First-principles data

At the r2SCAN + Boltzmann transport level, N adatom on CsCl-type RuAl(110), one per surface cell (101 Å² surface cell) (remark: this method missed its lab check on pure metals) shows a non-specularity 1 − p of electron scattering (0 if specular) of 0.596, a one surface's contribution to (ρ − ρ_0)d in a thick film, averaged over all current directions of 6.50 μΩ cm nm, a Δρ·d per surface, thick-film limit, I ∥ [001] of 2.24 μΩ cm nm, a Δρ·d per surface, thick-film limit, I ∥ [11̄0] of 10.75 μΩ cm nm, a diffuse electron scattering cross section per defect of 18.6 Å² and a surface-defect resistivity increase times thickness, referred to the clean surface, per 1 nm⁻² of defects of 2.02 μΩ cm nm.